Computed values

Compound, Symmetry, Method, Formation energy per atom [eV/atom]
LiBa2CuP2, "P-6m2, no. 187", PET-MAD-S 1.6+D3(BJ) (machine-learned potential), -1.00
NaAg3HfSe4, "P-43m, no. 215", MS1, -0.73
LuRuZn2, "I4/mmm, no. 139", optB88-vdW, -0.35
YRhC2, "Amm2, no. 38", OFR2, -0.46
LiYTe2, "P4/mmm, no. 123", PET-MAD-S 1.6 (machine-learned potential), -1.46
SrSb, "P6_3/mmc, no. 194", DFT (r2SCAN), -1.13
BaAgSnSb, "Cmcm, no. 63", hybrid DFT (HSE06), -0.59
PbMgC2O6, "R-3, no. 148", BLYP, -1.81
MgLa2SnO6, "R-3, no. 148", r²SCAN+D3(BJ), -3.12
Ni8LiCu3, "P-3m1, no. 164", PET-OMat-S (machine-learned potential), 0.00
V5Cu, Cmmm, r²SCAN+SOC, 0.07
Nb3Pd, "Pm-3n, no. 223", mBEEF, -0.21